Simulation summary

Within HSE06, MnCo4Te6 (R-3) (-3% (0001) biaxial strain) (remark: not the ground state) is found to have a calculated band gap of 0.00 eV.
C14H8Se2 (P2_1/c) (+1% (100) biaxial strain) was studied in r2SCAN+D3(BJ), where its longest distance from Se to its first shell of neighbours equals 1.886 Å.
Ba2ZnO3 (Immm) was studied in GLLB-SC, where its mean electron effective mass equals 0.50 m_e.
Within PBEsol+DMFT, MnFe7 (I4/mmm) ([100]–[001] shear strain: +3.6%) is found to have a largest lasting moment of a d shell in the paramagnet of 1.860 μB and a largest instantaneous moment of a d shell of 2.642 μB.